First-principles data

Q: What does rev-vdW-DF2 give for the band of the antisymmetric Si-O stretch of O bonded to two Si (one mode per cell) at the reacting site after the step O-H* + SiMe3(NC4H8) → O-SiMe2(NC4H8)* + CH4 on SiO₂(101) (α-cristobalite, 4.9 single silanols/nm²) (cell area 1.6 nm²) (remark: not checked against measurements; the product may have lower forms)?
A: The infrared intensity (per cell, field normal to the surface) is 260 km/mol.

Q: What does r2SCAN meta-GGA give for an iron atom occupying a gallium lattice site next to a germanium atom occupying a gallium lattice site in β-Ga₂O₃ (charge-state-specific ground-state geometry) (remark: the supercell may bias an open shell's anisotropy; not checked against measurements)?
A: The slope of the formation energy with tensile biaxial strain in the (001) plane (charge +1, Fermi level at the valence band top) is -16 meV/% and the slope of the formation energy with tensile strain under uniaxial stress along [100] (charge +1, Fermi level at the valence band top) is -6 meV/%.